DFT results

We ran r2SCAN on monoclinic BaH2Mn2 (C2/m) and found that its volume per atom is 18 Å3/atom.

When rhombohedral Mg5O12Te3 (R3) is calculated with r2SCAN+rVV10, the G is 40 GPa and the E is 98 GPa.